Computed values

Formula	Symmetry	Case	Theory	Remark	Mean phonon-defect scattering rate τ⁻¹ at 1.5 THz from the force-constant perturbation V$_{K}$ alone [ns⁻¹]	Mean phonon-defect scattering rate τ⁻¹ at 2 THz from the force-constant perturbation V$_{K}$ alone [ns⁻¹]	Mean phonon-defect scattering rate τ⁻¹ at 3 THz from the force-constant perturbation V$_{K}$ alone [ns⁻¹]	Mean phonon-defect scattering rate τ⁻¹ at 4 THz from the force-constant perturbation V$_{K}$ alone [ns⁻¹]	Mean phonon-defect scattering rate τ⁻¹ at 6 THz from the force-constant perturbation V$_{K}$ alone [ns⁻¹]	Mean phonon-defect scattering rate τ⁻¹ at 8 THz from the force-constant perturbation V$_{K}$ alone [ns⁻¹]
monoclinic ZrO2	P21/c	C on Zr's site, neutral, C relaxed off the site, like an interstitial beside a vacancy, 1e20 defects/cm³	PBEsol (partly with r2SCAN force constants) + T-matrix and Boltzmann transport	the same calculation in r2SCAN missed its lab check; the host's anharmonic force constants fit less well than usual	10	40	170	180	200	220